Calculated properties

Formula & Space group & Case & Method & Remark & Result \\
\hline
trigonal TaW$_{2}$Mo$_{2}$N$_{5}$ & P3m1 & $\mathrm{V_{Mo}}^{×}$ (site 2 of 2), supercell of 40 atoms & r2SCAN+SOC & - & density of electronic states g(E) within roughly 0.4 eV on either side of the Fermi level 0.404 states/eV per atom \\
BaSrHfTiO6 & F-43m & - & MACE-MPA-0 (machine-learned potential) & - & volume 14 A^3/atom \\
orthorhombic gallium & Cmce & $\mathrm{Cd_{Ga}}$, 1 out of 32 & PBEsol & - & density of electronic states g(E) within roughly 0.4 eV on either side of the Fermi level 0.225 states/eV per atom \\
MoO2Br2 & - & sheet & HSEsol & - & valence band maximum below the vacuum level 7.8 eV \\
zinc-blende GaSb & F-43m & Mg substituting for Ga, 1 in 16 & PBE+D3(BJ) & doubtful: it includes the strain energy of another functional's geometry & substitutional energy 0.2 eV \\
BiSbSe3 & Pnma & - & HSE06@PBE & - & computed min. direct gap 1.413 eV \\
monoclinic HfSnGe$_{4}$Si$_{2}$O$_{16}$ & Cm & - & PBE & - & E$_{f}$ -1.9 eV atom⁻¹ \\
PbFI & - & two-dimensional (2D) nanosheet, +1.5% in-plane biaxial strain & LDA & - & E$_{vac}$ − E$_{CBM}$ 4.6 eV \\